Computed values

When In0.5Al0.5N (alloy, wurtzite, P63mc) is measured, the optical gap is 2.56 eV (film, sputtered on sapphire, degenerate n-type 10^20-10^21 cm-3, Burstein-Moss shifted). Within DFT-HSE06, ordered In₀.₅Al₀.₅N (P3m1) ((112̄0) biaxial strain, ε = -0.5%) is found to have a computed VBM–CBM gap of 2.12 eV.
Within HISS+SOC, Al2S2Se (Cc) (on the lattice of Ga2S2Se) is found to have a computed VBM–CBM gap of 4.51 eV.
Experimentally, TiSi2 (Fddd) has a band gap of 0 eV (face-centred orthorhombic, a metal, no gap). Within PBEsol+DMFT, C54 TiSi₂ is found to have a computed VBM–CBM gap of 0.00 eV.
La2AuSb (P4/mmm) was studied in DFT-HSE06, where its computed VBM–CBM gap equals 0.00 eV.